monoclinic hafnium(IV) oxide, Lu dopant on a Hf site next to a Ta dopant on a Hf site, charge -1, spin 1/2, about C1 symmetry, nucleus: O with 3 Hf at 2.11 to 2.27 Å and 1 Ta at 2.20 Å, 2.2 Å from the atom with the most spin by r2SCAN on HSE06 geometries => Voronoi atomic spin population ρ 0.040 electrons